First-principles data

Crystal	Symmetry	System	Method	Remark	Result	measured
Y2O3	R-3c	-	DFT-PBEsol	-	crystallographic density D_x 5.25 g cm⁻³; energy above the lowest-energy combination of other phases 51 meV atom⁻¹	Y2O3 (Ia-3): density = 5.055 g/cm³ (single crystal, 207 K)
CuAlSiTe4	Pc	-	r²SCAN+rVV10	-	shear modulus of elasticity 23 GPa; tensile modulus 58 GPa	-
Sc6Mg2B8F	P3m1	-	DFT-PBEsol	-	crystallographic density D_x 3.26 g cm⁻³; energy above the lowest-energy combination of other phases 26 meV atom⁻¹; density of states at the Fermi level 0.50 per eV per atom	-
Zn5Te4S	Imm2	-	r²SCAN+rVV10	-	crystallographic density D_x 5.52 g cm⁻³; energy above the lowest-energy combination of other phases 30 meV atom⁻¹; cohesive energy E_c 2.74 eV per atom	-
intermetallic CoRuAu	P3m1	-	DFT-r2SCAN	the magnetic order is undecided	magnetic moment per atom 0.62 μB per atom	-
CaLa4O6 (calcium lanthanum oxide)	C2/m	(021) surface plane	DFT-r2SCAN	-	surface energy per unit area 0.55 J m-2	-
Mg7FeSi4O16	P-1	-	r²SCAN+U	-	shear modulus of elasticity 80 GPa; tensile modulus 199 GPa	-
Ba7Ca8PbO16 (barium calcium lead oxide)	Pm	-	r²SCAN0	-	magnetic moment per atom 0.00 μB per atom	-
RbHf7N8 (rubidium hafnium nitride)	R-3m	-	DFT-r2SCAN	-	crystallographic density D_x 11.89 g cm⁻³; energy above the lowest-energy combination of other phases 28 meV atom⁻¹; cohesive energy E_c 6.98 eV per atom; density of states at the Fermi level 0.21 per eV per atom	-
alpha-Hg	R-3m	(11-20) surface	r²SCAN+rVV10	-	surface energy per unit area 0.55 J m-2	-
GeSCl2	Pna21	-	DFT-HSE06	-	formation energy from the elements -0.79 eV per atom	-
Cs2Ir2PtGe3	Cmcm	(010) surface	DFT-PBEsol	-	work function 1.34 eV	-
MgAs2O6	P4_2/mnm	-	DFT-r2SCAN	-	formation energy from the elements -1.66 eV per atom	-
GdFeSb17As5S36	P1	-	r²SCAN+rVV10	-	crystallographic density D_x 4.36 g cm⁻³; energy above the lowest-energy combination of other phases 33 meV atom⁻¹; cohesive energy E_c 3.40 eV per atom	-
Li3Cu3P2Se8	I-43m	-	DFT-HSE06	-	calculated minimum direct band gap 0.59 eV	-
CdZnS2 (cadmium zinc sulfide)	R32	-	r²SCAN+rVV10	-	shear modulus of elasticity 14 GPa; tensile modulus 38 GPa	-
intermetallic Y3Th2Sn3	P6_3/mcm	-	DFT-r2SCAN	-	magnetic moment per atom 0.00 μB per atom	-
Sr6Mn2TiGe3O18	P3m1	-	DFT-r2SCAN	-	calculated band gap 1.30 eV	-
Pd3Tl	P63/mmc	-	DFT-r2SCAN	-	compression modulus 146 GPa	-
LiSiSe2	P-1	-	DFT-r2SCAN	-	energy above the lowest-energy combination of other phases 11 meV atom⁻¹	-
PrErO3 (praseodymium erbium oxide)	Pnma	-	DFT-r2SCAN	4f moments left out	magnetic moment per atom 0.00 μB per atom	-
MgCdSn2As4 (magnesium cadmium tin arsenide)	I-4	V_Cd (q = 0)	DFT-r2SCAN	-	change in net magnetic moment per vacancy 0.00 μ_B	-
Cs2Nb3Se6 (cesium niobium selenide)	P6_3/mcm	-	DFT-r2SCAN	-	magnetic moment per atom 0.00 μB per atom	-
Al2Te2Se	C222_1	Zn_Al	the study of a defect (r²SCAN+rVV10, against HSE06's band edges, with one trapped carrier's self-interaction removed)	-	defect formation energy at mid-gap under the most favorable growth conditions 0.13 eV	-